DFT results

1. Mo2O5 (space group C2/c): r2SCAN+U energy of the FM state above the lowest magnetic order (collinear or noncollinear) 2 meV per magnetic atom
2. V3O4 (space group I4_1md): r2SCAN+U energy of the FM state above the lowest magnetic order (collinear or noncollinear) 68 meV per magnetic atom
3. Ba2Sr2MnFeTaWO12 (space group Cc): DFT-r2SCAN energy of the FM state above the lowest magnetic order (collinear or noncollinear) 95 meV per magnetic atom
4. Zr2Ta2Mn3 (space group P6/mmm): DFT-r2SCAN energy of the FM state above the lowest magnetic order (collinear or noncollinear) 180 meV per magnetic atom
5. Th2W2O7 (space group Fd-3m): DFT-r2SCAN energy of the FM state above the lowest magnetic order (collinear or noncollinear) 101 meV per magnetic atom
6. Cu3Be2O5 (space group P42/mmc): r2SCAN+U energy of the FM state above the lowest magnetic order (collinear or noncollinear) 16 meV per magnetic atom
7. TaMn2Fe6 (space group I4_1/amd): DFT-r2SCAN energy of the FM state above the lowest magnetic order (collinear or noncollinear) 0.0 meV per magnetic atom
8. YCo (space group I4_1/amd): DFT-r2SCAN energy of the FM state above the lowest magnetic order (collinear or noncollinear) 71 meV per magnetic atom
9. NaNiMn12Fe3W6O36 (space group P1): r2SCAN+U energy of the FM state above the lowest magnetic order (collinear or noncollinear) 70 meV per magnetic atom